DFT results

Formula	Space group	Theory	Result	measured
Rb₂PtCl₆	Fm-3m	r2SCAN+rVV10	mean refractive index change per unit pressure 46.84 10⁻³ per GPa; maximum stress-optic constant C 18.15 per TPa; max. AOFM for longitudinal acoustic waves 52.75 10⁻¹⁵ s³/kg; max. Brillouin FOM (n⁷p²/ρv) 513 10⁻⁹ m² s/kg	-
Y₂O₂(C₂O₄)	C2/m	r2SCAN	E_form -2.6 eV atom⁻¹	-
MgGeN2	Pmc21	r2SCAN	crystallographic density D_x 4.44 g/cm³; formation energy with respect to competing phases 38 meV/atom; cohesion energy 4.49 eV atom⁻¹	MgGeN2 (Pna21): density = 4.41 g/cm³ (X-ray density, X-ray powder diffraction)
Th₂CN	I4₁/amd	r2SCAN	crystallographic density D_x 11.06 g/cm³; formation energy with respect to competing phases -4 meV/atom; cohesion energy 7.17 eV atom⁻¹; DOS(E_F) 0.33 per eV per atom	-